crystal; symmetry; functional; remark; result
tetragonal OI2; I41/amd; rVV10; without LO-TO splitting; top optical phonon 315 cm-1
NaHgPS4; I-4; PET-MAD-S 1.6+D3(BJ) (machine-learned potential); -; volume 26.2 Å³/atom